Computed values

[HSE06+rVV10 on r²SCAN+rVV10 geometries] isolated Co atom on suspended single-layer h-BN containing a V_B, strained 4% biaxially in tension (remark: the same calculation in r2SCAN+rVV10 missed its lab check): binding energy (at its deepest site, against the free atom, positive if bound) = 8.30 eV, energy relative to an adatom on the pristine sheet (at its deepest site) = -7.91 eV
[LAK on r²SCAN geometries] amorphous InGaZnO₄ cooled from the melt at 270 K/ps, O atom (bonded to 1 In, 1 Ga and 1 Zn; 1.74 Å from the defect) at interstitial H (charge +1; as a hydroxyl; nearest metals Ga at 2.3 Å, Ga at 2.7 Å, Zn at 2.7 Å, In at 2.8 Å and Zn at 3.0 Å) (remark: such values missed their lab check; a learned potential made the glass): quadrupole coupling C_Q of ¹⁷O = -3.73 MHz
[rev-vdW-DF2 + harmonic transition-state theory] outward migration of atomic hydrogen at the silicon-terminated (011) surface of IrSi, axes b < a < c, the most weakly bound atom of an adsorbed layer of 10.2 H atoms/nm² (8 per cell), with the others left on the surface, from its most stable site up to 2.15 Å deep to that on the surface, no tunneling (remark: not checked against measurements): log10 of the rate constant in s⁻¹ (200 °C) = 11.4, log10 of the rate constant in s⁻¹ (300 °C) = 11.7, log10 of the rate constant in s⁻¹ (400 °C) = 11.9
[HSE06] beta-Si3N4 (P63/m), Al on Si's site next to interstitial H, charge -1, spin 1/2, about Cs symmetry, nucleus: H with 3 N at 2.37 to 2.51 Å, 1 Al at 2.59 Å and 1 Si at 2.71 Å, part of the defect and with the most spin (remark: this charge is never the stable one): isotropic ¹H hyperfine coupling a = 1357 MHz, axial ¹H hyperfine coupling b (A∥ = a + 2b) = 1.19 MHz, net spin on the atom (in its Voronoi cell) = 0.802 electrons, net s spin on the atom (in its PAW sphere) = 0.363 electrons
[r2SCAN] amorphous phase of In-Ga-Zn-O with 2:1:1 cation stoichiometry, Ga atom (bonded to 4 O; to 5 O without the defect; 2.37 Å from the defect) at an O vacancy (charge 0; the missing O was bonded to 3 In and 1 Ga; nearest metals In at 1.5 Å, In at 1.9 Å, Ga at 2.4 Å, In at 2.8 Å and Zn at 3.2 Å) (remark: not checked against measurements; a learned potential made the glass; includes a lasting rearrangement of the glass; with the core hole its sign may differ): initial-state Ga 1s binding-energy shift (relative to its element's mean in the defect-free film) = 0.43 eV, initial-state Ga 1s binding-energy shift (relative to the same atom without the defect) = 0.23 eV
[transition-state theory on r²SCAN+rVV10] amorphous TiO2 with 4.1 OH per nm², butanal adsorbed, 1.46 nm² cell, gas at 10 Pa (remark: not checked against measurements; one patch of a glass that a learned potential made): log10 of the equilibrium fractional coverage by the intact molecule, ignoring reactions (250 °C) = -2.7
[r²SCAN with HSE06 band edges + a polaron self-interaction correction] Si₂ON₂ (disilicon dinitride oxide) (#36), Mg_{Si} center (remark: an unsure finite-size correction; a charge may not be stable): zero phonon line (electron capture at charge -1) = 4.11 eV, relaxation energy (electron capture at charge -1) = 1.03 eV, mean phonon energy (electron capture at charge -1) = 96 meV, lower bound on the Huang Rhys factor (electron capture at charge -1) = 10.8, classical barrier to nonradiative capture (electron capture at charge -1) = 2.29 eV, emission width at 300 K (electron capture at charge -1) = 0.76 eV
[binary-encounter-Bethe (BEB) theory on Hartree-Fock orbitals with an ωB97M-V threshold] gaseous IrCp(PH3), name: (cyclopentadienyl)(phosphine)iridium (remark: not checked against measurements; Hartree-Fock's electronic state may differ from DFT's): total electron-impact ionization cross section at 8 eV = 0.444 Å², total electron-impact ionization cross section at 10 eV = 1.34 Å², total electron-impact ionization cross section at 12 eV = 2.81 Å², total electron-impact ionization cross section at 15 eV = 5.15 Å², total electron-impact ionization cross section at 20 eV = 9.85 Å², total electron-impact ionization cross section at 30 eV = 16.4 Å²
[B3LYP-D4/C-PCM] the first intermediate in the aqueous cleavage of the Si-N bond of Si(NH2)(OH)2-NH2 (a cluster model of silicon nitride) by water (helped by H3PO4), 3 further explicit waters, etchant at 1 mol/L, associative path; at this point: adduct: Si-N distance (bond to the leaving group) = 1.950 Å
[HSE06] O vacancy with added H near the amorphous Al₂O₃/amorphous InGaZnO₄ interface, depth in a-Al₂O₃ = 1.4 Å, relative to interface 2 (remark: one site in one model; a nearby site is lower; a lower state of another sort isn't counted; a lower structure may be missing; the passivant doesn't stay bonded at the defect; includes a wider rearrangement of the stack; its depth differs with its charge; not checked against measurements): binding energy (positive if bound) relative to interstitial H 5.2 Å into the amorphous Al2O3 (Fermi level at the VBM of amorphous InGaZnO4) = -0.26 eV, binding energy (positive if bound) relative to interstitial H 5.2 Å into the amorphous Al2O3 (Fermi level at mid-gap of amorphous InGaZnO4) = -0.26 eV, binding energy (positive if bound) relative to interstitial H 5.2 Å into the amorphous Al2O3 (Fermi level at the CBM of amorphous InGaZnO4) = -0.26 eV
[rev-vdW-DF2//r²SCAN+rVV10] clean Ge(001)-2×1, strained by −1.5% in its plane, reaction GeH4(g) → GeH3* + H* (dissociative adsorption) at the two atoms of one dimer (bare Ge and bare Ge), 2.48 nm² cell (remark: r2SCAN+rVV10 missed its lab check on barriers): activation barrier (from the adsorbed state) = 0.70 eV, transition-state energy (relative to the separated reactants) = 0.41 eV, reverse barrier = 1.70 eV, overall barrier (largest rise from any state to a later one) = 0.70 eV
[rev-vdW-DF2] butanal adsorbed on TiN(111), with a full layer of O in the places of the next N, non-dissociative adsorption, θ = 1.08 nm⁻² (remark: an idealized termination; a bond of the surface opens): shortest bond from adsorbate O to surface Ti = 1.96 Å
[r2SCAN] a regular O atom near the interface of amorphous HfO2 on amorphous In2O3, 1.0 Å into the amorphous HfO2 from interface 1, total charge +1, reaction: O-H → H on another O, sought towards the channel's middle (remark: one path at one site in one model; the start is hardly a minimum; not checked against measurements): forward barrier = 0.01 eV, reaction energy (final less initial state) = -0.55 eV
[DD-PBE0 on HSE06 geometries] diamond cubic silicon (#227), Coᵢ–Ge_{Si}, charge +1, spin 1, about C2v symmetry, nucleus: Si with 4 Si at 2.36 to 2.39 Å and 1 Co at 2.73 Å, 2.73 Å from the atom with the most spin (remark: the isotropic part lacks core polarization): isotropic ²⁹Si hyperfine coupling a = -7.49 MHz, axial ²⁹Si hyperfine coupling b (A∥ = a + 2b) = 0.93 MHz
[LAK + Landauer transport] N-terminated NaCl-type TiN(111)/fcc Rh(111) heterostructure, sequence from the lowest layer up, 7:9 near-coincidence of surface cells, strains within 0.9%, 19° rotation between one crystal's close-packed rows and the next's (remark: the same calculation in r2SCAN missed its lab check on sharp joins of pure metals; an idealized interface): specific resistance = 1.54 fΩ m², mean electron reflection probability (incident from the lower TiN) = 64.8 %, mean electron reflection probability (incident from the upper Rh) = 79.2 %, Landauer conductance per area = 0.4671 ×10¹⁵ S/m²
[HSE06 ΔSCF on r²SCAN+rVV10 geometries] bare bixbyite In2O3(111), Cl atom (bonded to 2 In of the surface) of the adsorbed product of the step HfCl4 → HfCl3* + Cl*, coverage 0.56 per nm² (remark: its lab check passed, but had no case like this; the product may have lower forms): core-level Cl 2p3/2 binding energy (from the vacuum level of the adsorbate-free surface, calibrated to one measured line) = 203.51 eV